{"formula": "amorphous HfO₂ surface at a coverage of 6.7 OH per nm²", "case": "surface Hf atom (bonded to 6 O, and to N of the adsorbate; 3.1 Å below the adsorbate-free surface's top heavy atom) beside the adsorbed product of the step O-H* + O-Hf(NMe2)3* → (O)2Hf(NMe2)2* + HNMe2 (earlier: Hf(NMe2)4 binds at O-H and loses NMe2 as HNMe2), adsorption density 0.84 nm⁻²", "xc": "PBEsol ΔSCF on r²SCAN+rVV10 geometries", "remark": "its lab check passed, but had no case like this; one small patch, and a learned potential made the glass; its calibration, in a metal, may not carry over; the product may have lower forms; less sure for a transition metal in a compound", "core-level Hf 4f7/2 binding energy (from the vacuum level of the adsorbate-free surface, calibrated to one measured line) [eV]": 20.30}